DFT results

LAK ΔSCF on r2SCAN geometries run on amorphous In-Ga-Zn oxide (In:Ga:Zn = 3:1:1), metal with a share of the trapped electrons at interstitial H (charge -1; with two electrons trapped on metals) (remark: not checked against measurements; a learned potential made the glass; without the cell's charged background, about 0.2 eV higher per unit of positive charge; most sites may ionize in a larger cell; some sites aren't minima in HSE06; most sites include a lasting rearrangement of the glass; most sites are probably less stable than at charge +1) finished: site-averaged In 3d CLS (38 In sites, site BE minus mean In BE in the defect-free film) = -0.38 eV, ΔE_B(In 3d) relative to the In average in the defect-free film (minimum of 38 In sites) = -1.00 eV, ΔBE(In 3d) relative to the In mean in the defect-free film (max of 38 In sites) = 0.13 eV, average In 3d chemical shift for indium bonded to 3 O (13 sites, relative to the mean indium binding energy in the defect-free film) = -0.33 eV, average In 3d chemical shift for indium bonded to 4 O (16 sites, relative to the mean indium binding energy in the defect-free film) = -0.45 eV, average In 3d chemical shift for indium bonded to 5 O (9 sites, relative to the mean indium binding energy in the defect-free film) = -0.31 eV
optB86b-vdW on r2SCAN geometries run on TaC (Fm-3m), vacancy-mediated migration of iron, on Ta's site, paired with a vacancy of Ta (remark: the same calculation in r2SCAN missed its lab check) finished: E_a for diffusion at constant c_v = 4.36 eV
r2SCAN+rVV10 run on SiHMe3 adsorbed on bare wurtzite ZnO(10-10), coverage 0.75 per nm², intact (remark: at best metastable, as a reacted form is lower in r2SCAN+rVV10) finished: minimum H-Zn distance between adsorbate H and surface Zn = 1.79 angstrom, largest Si-H bond length change, adsorbed minus free molecule = 0.038 angstrom, largest Si-C bond length change, adsorbed minus free molecule = -0.014 angstrom
RPBE//r2SCAN+rVV10 run on GaN(10-10) with one NH2 on each top Ga and one H on each top N, after 4.1 NH2 per nm² are replaced by F, reaction NH2(surface) + 1/2 F2(g) → F(surface) + 1/2 N2(g) + H2(g), 0.99 nm² cell (remark: not checked against measurements) finished: mean energy of reaction for building up this coverage from zero = -2.87 eV
r2SCAN on HSE06 geometries run on ferroelectric orthorhombic HfO2, pair made of a fluorine-for-oxygen substitution and a carbon-for-oxygen substitution, charge 0, spin 1/2, on the O site with 3 Hf at a mean 2.10 Å and the O site with 4 Hf at a mean 2.18 Å, about C1 symmetry, nucleus: O with 3 Hf at 2.01 to 2.17 Å, 2.82 Å from the atom with the most spin (remark: this charge is never the stable one; the electron may be partly the host's own; in a test radical the isotropic part was over 25% off the all-electron value) finished: isotropic hyperfine interaction with the oxygen-17 nucleus = -8.57 MHz, anisotropic ¹⁷O hyperfine coupling constant b (A∥ = a + 2b) = -3.38 MHz
RPBE on rescaled rev-vdW-DF2 geometries run on ε-TaN(10-11), N termination, with F in a subsurface interstitial site, the most weakly bound atom of an adsorbed layer of 4.8 F atoms/nm² (4 per cell), with the others left on the surface, most stable site 2.15 to 4.3 Å deep (remark: the same calculation in rev-vdW-DF2 missed its lab check on pure metals) finished: ΔE relative to on-surface F = 3.52 eV
ωB97M-V/SMD//B3LYP-D4 with no outer waters run on [Cu(C7H5O3)(OH)]⁻(aq), linear, singlet, ligand bound by 1 carboxyl O, protonated at phenolic O; ligand, in any protonation state: salicylate finished: highest occupied molecular orbital (HOMO) energy = -8.561 eV, energy of the lowest unoccupied molecular orbital (which may be diffuse) = 0.803 eV, solvation free energy (continuum model) = -230.3 kJ/mol, μ (center-of-mass origin) = 11.80 D
HSE06 on r2SCAN geometries run on amorphous In-Ga oxide (In:Ga = 1:2), O atom (bonded to 1 In and 2 Ga; 3.20 Å from the defect) at an O vacancy (charge 0; the missing O was bonded to 2 In and 1 Ga; nearest metals In at 1.8 Å, Ga at 1.8 Å, In at 2.5 Å, Ga at 3.6 Å and Ga at 3.6 Å) (remark: such values missed their lab check; a learned potential made the glass) finished: ¹⁷O NMR quadrupolar coupling parameter C_Q = -4.25 MHz
ωB97X-D3(BJ) run on the reactant complex of the gas-phase protolysis PtF6 + HN(CH3)2 → Pt(N(CH3)2)F5 + HF, triplet finished: ΔS(298 K, 1 bar) relative to separated reactants = -119.0 J/(mol K), net Hirshfeld charge on the first reactant moiety = -0.67 e, summed atomic spin populations Σρ_spin of the reactant 1 fragment = 1.01
ωB97M-V/SMD//B3LYP-D4 run on solvated second intermediate (INT2) in OH⁻ cleavage of the Si-Si bond of cluster Si(SiH3)F2-SiH3 (Si model) in aqueous solution, 2 further explicit waters, etchant at 1 mol/L, associative path; at this point: with the bond broken and a new group on the center finished: intrinsic atomic orbital partial charge on the central silicon atom = 1.63 e, leaving-silicon IAO charge = -0.23 e, Wiberg bond index (WBI) for the new Si-O bond = 0.82
HSE06 ΔSCF on r2SCAN+rVV10 geometries run on OH-terminated α-cristobalite SiO2(101) bearing 4.9 single Si–OH groups per square nanometer, C atom (in C12H29HfN3; bonded to H, N and C) of the adsorbed product of the step O-Hf(NEt2)3* + H → O-Hf(NEt2)2(NEtCHMe)* + H2 (earlier: Hf(NEt2)4 binds at O-H and loses NEt2 as HNEt2), coverage 0.61 per nm² (remark: not checked against measurements; the product may have lower forms; about the mean of a spin-split line) finished: core-level C 1s binding-energy shift (relative to C bonded to 2 H, N and C in gaseous Hf(NEt2)4, a mean over 8 such atoms) = -0.76 eV
RPBE-D3//r2SCAN+rVV10 run on trisilylamine adsorbed on Si(100)-(2×1), with one F on each dimer atom, coverage 0.85 per nm², intact (remark: not checked against measurements; at best metastable, as a reacted form is lower in r2SCAN+rVV10) finished: electronic adsorption energy ΔE_ads, exothermic negative = -0.36 eV
HISS run on O-site C near the a-Al2O3/a-InGaZn4O7 interface, 0.3 Å into the amorphous Al2O3 from interface 1 (remark: one site in one model; one charge is only metastable; includes a wider rearrangement of the stack; the same calculation in HSE06 missed its lab check) finished: trap energy E_T − E_V for the +2/+1 transition, with respect to the a-InGaZn4O7 valence band = 3.59 eV
r2SCAN meta-GGA run on wz-ZnS with a cation-site Mg concentration of 25%, stress-free, one quasi-random Zn36Mg12S48 cell (remark: not checked against measurements) finished: static relative permittivity ε_r normal to c at constant strain = 7.76, static dielectric tensor component ε_33 at fixed strain = 8.25, ε_∞,⊥ = 4.90, electronic dielectric constant along [0001] = 4.99
r2SCAN+rVV10//rev-vdW-DF2 run on reaction Si2H6* → 2 SiH3* on Si-terminated MnP-type RhSi(011) (axes b < a < c) precovered with 4.4 PF3 per nm², 1.58 nm² cell (remark: not checked against measurements; an adsorbed state may be short-lived) finished: ΔE_r (each adsorbed species calculated separately) = -1.00 eV
harmonic transition-state theory on RPBE//rev-vdW-DF2 run on Si3H8* → SiH3SiHSiH3* + H* on Si-terminated C54-TiSi2(111) with preadsorbed N(CH3)2 at 3.7 nm⁻², 1.36 nm² cell (remark: an adsorbed state may be short-lived; it may split as it lands; the layer rearranges into a higher form than its reference, and a lower one may exist; the reactant is unbound in this method, so this means little) finished: log10 k_fwd (s⁻¹) at 200 °C = -5.2, log10 k_fwd (s⁻¹) at 300 °C = -2.5, log10 k_fwd (s⁻¹) at 400 °C = -0.5